Computed values

SbAsN2, two-dimensional crystal, +2.25% biaxial strain in its plane | PW91 | electron affinity 3.17 eV
GeBi2Te4, two-dimensional crystal | HSE06@PBE (remark: doubtful) | electron affinity 4.14 eV
ZnCl2, two-dimensional crystal | LAK | electron affinity 2.85 eV
WS2, sheet, +4.5% uniaxial strain along a shortest lattice vector | DFT-PBE | electron affinity 4.19 eV
CrCl3, two-dimensional crystal, +1% biaxial strain in its plane | DFT-PBEsol | electron affinity 4.83 eV
InSe, two-dimensional crystal, -0.8% uniaxial strain in its plane, at right angles to a shortest lattice vector | HSE06@PBE | electron affinity 4.31 eV
SnP2S6, two-dimensional crystal, +2% biaxial strain in its plane | PBE+D3 | electron affinity 5.30 eV
La2O2Bi2Se3S, two-dimensional crystal | DFT-PBE (remark: doubtful) | electron affinity 4.36 eV
BiSbSe3, two-dimensional crystal, +1.5% biaxial strain in its plane | DFT-PBEsol | electron affinity 5.29 eV
BaIn2Te4, two-dimensional crystal | DFT-PBEsol | electron affinity 5.09 eV
MgSnS2, two-dimensional crystal, +4% uniaxial strain along a shortest lattice vector, other dimensions held | PBE+rVV10L (remark: doubtful) | electron affinity 4.77 eV
ordered InSe0.5S0.5, two-dimensional crystal, +1.2% biaxial strain in its plane | BLYP (remark: doubtful) | electron affinity 5.05 eV